Calculated properties

When an orthorhombic (Pca2_1) Hf0.5Zr0.5O2(001) ferroelectric capacitor with Mo(110) electrodes at zero bias (8 cation planes thick, ordered alloy, bcc Mo strained to fit the film, single domain, polarization counted from cubic fluorite, with Si in place of all the outermost cations at its top interface) is calculated with TASK on r²SCAN+rVV10 geometries (remark: not checked against measurements; an interface reacted), the difference between the polarities in the two interfaces' mean electron barrier (polarized up minus down) is -0.37 eV.
We ran B3LYP-D4/C-PCM on the second transition state in the aqueous cleavage of the Si-N bond of Si(OSiH3)(NH2)2-NHSiH3 (a cluster model of silicon oxynitride) by HF with H3PO4 (3 further explicit waters, etchant at 1 mol/L, its parts already together, associative path; at this point: H transfer) and found that its Si-N distance (bond to the leaving group) is 1.749 Å and its magnitude of the imaginary frequency is 328 cm-1.
We ran RPBE ΔSCF on r²SCAN+rVV10 geometries on a surface Rh atom (bonded to 9 Rh, and to N of the adsorbate; 0.1 Å above the adsorbate-free surface's top heavy atom; one of 3 alike) beside the adsorbed product of the step NMe2* → NMe* + CH3* (earlier: NMe2 is adsorbed alone) on adsorbate-free Rh (111) facet (coverage 1.01 per nm²) (remark: its lab check passed, but had no case like this; the product may have lower forms) and found that its core-level Rh 3d5/2 binding energy (from the Fermi level, calibrated to one measured line) is 307.18 eV and its core-level Rh 3d5/2 binding-energy shift (relative to the substrate's own line) is -0.04 eV.
When an O atom (bonded to 3 Ga; 3.55 Å from the defect) at interstitial H (charge -1; as a hydroxyl; nearest metals Ga at 2.4 Å, Ga at 2.5 Å, Ga at 2.6 Å, Ga at 2.6 Å and Ga at 2.9 Å) in amorphous form of Ga2O3 is calculated with DFT-r2SCAN (remark: not checked against measurements; a learned potential made the glass; metals trap two of the electrons; includes a lasting rearrangement of the glass; without the cell's charged background, about 0.2 eV higher per unit of positive charge; with the core hole its sign may differ), the initial-state O 1s binding-energy shift (relative to its element's mean in the defect-free film) is 0.42 eV and the initial-state O 1s binding-energy shift (relative to the same atom without the defect) is -0.07 eV.